DFT results

compound	case	functional	remark	base-10 logarithm of the per-site net rate in s⁻¹ at 150 °C, assuming no competing reactions	base-10 logarithm of the per-site net rate in s⁻¹ at 250 °C, assuming no competing reactions	base-10 logarithm of the per-site net rate in s⁻¹ at 350 °C, assuming no competing reactions	base-10 logarithm of the per-site net rate in s⁻¹ at 450 °C, assuming no competing reactions
methylated amorphous SiO2 (a model of SiOCH), with 2.8 Si-CH3 and 1.4 OH per nm²	reaction O-H* + CoCp(CO)2 → O-Co(CO)2* + CpH (CoCp(CO)2 = dicarbonyl(cyclopentadienyl)cobalt), 1.45 nm² cell, gas at 10 Pa	transition-state theory on r2SCAN+rVV10	this method missed its lab check on sticking probabilities; a structure isn't fully relaxed; one patch of a glass that a learned potential made; the slab may have a lower form	-15.2	-11.7	-9.7	-8.4
bare W(110)	reaction C11H19O2* + H2O → Hthd + OH* at a full inhibitor layer of 2,2,6,6-tetramethyl-3,5-heptanedione (enol) (bound by Hthd → C11H19O2* + ½ H2; 1.3 per nm²), 1.48 nm² cell, gas at 10 Pa	transition-state theory on optB88-vdW//r2SCAN+rVV10	r2SCAN+rVV10 missed its lab check on layers' densities and losses; a higher saddle may lie on the way	-20.6	-15.0	-11.2	-8.5